Formula, Case, Theory, Remark, Result
H-covered AlN(0001)-2×2 with N adatoms, "reaction AlCH3(g) → AlCH3* (adsorption of a growth species), 1.00 nm² cell", rev-vdW-DF2//r2SCAN+rVV10, not checked against measurements; a bond of the slab itself opens, adsorption energy Ead (more negative means stronger binding) -2.23 eV
gaseous Ru(NMe2)2, name: bis(dimethylamido)ruthenium, ωB97X-D3(BJ), -, ruthenium–nitrogen distance (centre to ligand) 1.870 angstrom; nitrogen–ruthenium–nitrogen angle 129 deg